| Compound | Case | Functional | Remark | Minimum W-Mo distance [Å] | net atomic charge of the W solute from Bader analysis [e] | Segregation-induced normal expansion of the grain boundary, relative to the undecorated boundary [Å] |
|---|---|---|---|---|---|---|
| W at the Σ3 STGB (boundary plane (111), tilt axis [1-10]) in bcc Mo | occupying Mo lattice sites, 5.82 solutes per nm² | r²SCAN | the solute's site lies off the boundary plane | 2.73 | -0.12 | 0.03 |